Calculated properties

MgInGa6 (Pmm2); DFT (r2SCAN); indium 5s occupation number per atom 1.2; In 5s-band center vs. E_F (occupied states) -4.48 eV; indium 5p occupation number per atom 1.7; In 5p-band center vs. E_F (occupied states) -4.01 eV; gallium 4s occupation number per atom 1.2; Ga 4s-band center vs. E_F (occupied states) -5.88 eV
BaAgCu2Cl6 (P-1); r2SCAN+rVV10; theoretical energy gap E_g in the insulating spin channel 3.23 eV